Simulation summary

* indium antimonide InSb (Cmcm, #63), Mn atom occupying an In lattice site (site 1 of 2), doped with 16.7% manganese: TASK near-Fermi-level density of states (DOS, window half-width ≈ 0.4 eV) 0.310 states/eV per atom, spin polarisation near the Fermi level 6.13 %, net spin magnetization integrated over the cell 4.852 Bohr magnetons, highest spin moment of any atom 4.554 Bohr magnetons
* Y5NiPb3 (P63/mcm), neutral Y-on-Pb antisite, 36-atom cell: LDA near-Fermi-level density of states (DOS, window half-width ≈ 0.4 eV) 0.819 states/eV per atom
* Pd-Au-Ag compound PdAuAg6 (P-6m2, #187), Zn atom occupying an Au lattice site, substitution level 1/6: LDA near-Fermi-level density of states (DOS, window half-width ≈ 0.4 eV) 0.276 states/eV per atom
* lithium iron carbide LiFe3C (Pm-3m, #221): PBEsol+SOC near-Fermi-level density of states (DOS, window half-width ≈ 0.4 eV) 0.853 states/eV per atom, highest spin moment of any atom 1.747 Bohr magnetons, maximum on-site orbital magnetic moment (absolute value) 0.074 Bohr magnetons
* W-Mo-Pt compound WMo8Pt3 (P2/m, #10), neutral Pt vacancy (next to 12 Mo), supercell size: 24 atoms: r²SCAN near-Fermi-level density of states (DOS, window half-width ≈ 0.4 eV) 0.861 states/eV per atom
* Ti-Sn compound Ti3Sn (Pm-3m, #221): LDA near-Fermi-level density of states (DOS, window half-width ≈ 0.4 eV) 1.546 states/eV per atom
* hafnium tantalum niobium carbide Hf2Ta3Nb2C7 (I4mm, #107), B atom occupying a C lattice site (site 6 of 7), doped with 14.3% boron: HSE06 near-Fermi-level density of states (DOS, window half-width ≈ 0.4 eV) 0.246 states/eV per atom
* In-Sn-Bi compound In9Sn2Bi (P4/mmm, #123), neutral In vacancy (site 1 of 4), supercell size: 24 atoms: r2SCAN+D3(BJ)-ATM near-Fermi-level density of states (DOS, window half-width ≈ 0.4 eV) 0.514 states/eV per atom
* Sr-Ru-Ir-Ga compound SrRu2IrGa4 (R-3m, #166), Mn atom occupying an Ir lattice site, substitution level 1/4: r²SCAN near-Fermi-level density of states (DOS, window half-width ≈ 0.4 eV) 0.482 states/eV per atom, spin polarisation near the Fermi level -4.55 %, highest spin moment of any atom 3.685 Bohr magnetons
* Hf-Ru-Rh compound Hf2RuRh (Fm-3m, #225), neutral H interstitial, supercell size: 32 atoms: PBEsol near-Fermi-level density of states (DOS, window half-width ≈ 0.4 eV) 0.707 states/eV per atom
* hafnium molybdenum antimonide HfMoSb (I4/mmm, #139), Re atom occupying a Mo lattice site, doped with 25% rhenium: OFR2 near-Fermi-level density of states (DOS, window half-width ≈ 0.4 eV) 0.450 states/eV per atom
* Ra2CuPoO6 (Fm-3m, #225), Se atom occupying a Po lattice site, substitution level 1/4: r2SCAN+SOC near-Fermi-level density of states (DOS, window half-width ≈ 0.4 eV) 0.506 states/eV per atom
* Ba-Ag-In-Sn compound Ba2Ag4InSn3 (C222, #21), Ge atom occupying a Sn lattice site (5-fold site), substitution level 1/9: r²SCAN near-Fermi-level density of states (DOS, window half-width ≈ 0.4 eV) 0.483 states/eV per atom
* titanium oxide Ti4O7 (P-1, #2), vanadium atom occupying a Ti lattice site (site 4 of 4), substitution level 1/16: PBEsol near-Fermi-level density of states (DOS, window half-width ≈ 0.4 eV) 0.562 states/eV per atom, spin polarisation near the Fermi level 13.66 %, net spin magnetization integrated over the cell 3.873 Bohr magnetons, highest spin moment of any atom 1.546 Bohr magnetons
* MnCo2Ni2Pt3 (Cm): MGGAC near-Fermi-level density of states (DOS, window half-width ≈ 0.4 eV) 0.643 states/eV per atom, spin polarisation near the Fermi level -51.66 %, highest spin moment of any atom 3.952 Bohr magnetons
* Ag-Au-Al compound Ag3AuAl2 (Amm2, #38): PBEsol near-Fermi-level density of states (DOS, window half-width ≈ 0.4 eV) 0.238 states/eV per atom, E_mix (ref. Au2Al and Ag2Al, both I4/mmm) -15.81 meV/atom
* Sc5Si2Te (Fmmm, #69), neutral Te on the Sc site (9-fold site), supercell size: 32 atoms: PBEsol near-Fermi-level density of states (DOS, window half-width ≈ 0.4 eV) 1.105 states/eV per atom
* RhPt2Cu8 (C2/m): r2SCAN+SOC near-Fermi-level density of states (DOS, window half-width ≈ 0.4 eV) 0.502 states/eV per atom
* SrMg6Sn2 (P4/mmm), neutral Sr vacancy, 36-atom cell: r²SCAN near-Fermi-level density of states (DOS, window half-width ≈ 0.4 eV) 0.317 states/eV per atom
* Ba2CoZnN (P4/mmm), Ir substituting for Co, 1 in 6: HSE06 near-Fermi-level density of states (DOS, window half-width ≈ 0.4 eV) 0.492 states/eV per atom
* In6Ga (C2/m), neutral H interstitial, 28-atom cell: PBEsol near-Fermi-level density of states (DOS, window half-width ≈ 0.4 eV) 0.433 states/eV per atom
* TaSn3S6Se2, neutral Sn vacancy (next to 6 S) in a sheet, 36-atom cell: EV93 near-Fermi-level density of states (DOS, window half-width ≈ 0.4 eV) 0.265 states/eV per atom
* Ti-Ru-Ni-Al compound TiRu2Ni2Al3 (Amm2, #38), Co atom occupying a Ru lattice site, doped with 12.5% cobalt: optB86b-vdW near-Fermi-level density of states (DOS, window half-width ≈ 0.4 eV) 0.485 states/eV per atom
* silver indium selenide AgInSe2 (R-3m, #166), Hg atom occupying an Ag lattice site, substitution level 1/7: PBEsol near-Fermi-level density of states (DOS, window half-width ≈ 0.4 eV) 0.331 states/eV per atom
* lanthanum iridium indium arsenide La2Ir4InAs3 (P-4m2, #115), neutral He interstitial, supercell size: 30 atoms: r²SCAN near-Fermi-level density of states (DOS, window half-width ≈ 0.4 eV) 0.452 states/eV per atom
* Mg-Y-Pd-Sn compound MgYPd4Sn2 (C2/m, #12): BEEF-vdW near-Fermi-level density of states (DOS, window half-width ≈ 0.4 eV) 0.438 states/eV per atom
* Nb-Rh compound Nb13Rh3 (Amm2, #38), Pt atom occupying a Rh lattice site (next to 11 Nb and 3 Rh), substitution level 1/6: HSE06 near-Fermi-level density of states (DOS, window half-width ≈ 0.4 eV) 0.643 states/eV per atom
* tungsten aluminum carbide WAlC2 (P3m1, #156), Si atom occupying a C lattice site (next to 1 Al and 3 W), substitution level 1/18: r²SCAN near-Fermi-level density of states (DOS, window half-width ≈ 0.4 eV) 0.294 states/eV per atom
* Zr3SiC (Cmcm, #63): HSE06 near-Fermi-level density of states (DOS, window half-width ≈ 0.4 eV) 0.450 states/eV per atom, G_VRH 104.6 GPa, Hill Young's modulus E_H 258.4 GPa, Hill-averaged Poisson ratio 0.234
* lanthanum tin antimonide La6SnSb (P4/mmm, #123): HSE03 near-Fermi-level density of states (DOS, window half-width ≈ 0.4 eV) 1.048 states/eV per atom
* body-centered tetragonal In, substitutional As, substitution level 1/32: HISS near-Fermi-level density of states (DOS, window half-width ≈ 0.4 eV) 0.352 states/eV per atom
* Ti-Sn compound Ti5Sn3 (P63/mcm, #193), K atom occupying a Ti lattice site (15-fold site), substitution level 1/20: LDA near-Fermi-level density of states (DOS, window half-width ≈ 0.4 eV) 0.967 states/eV per atom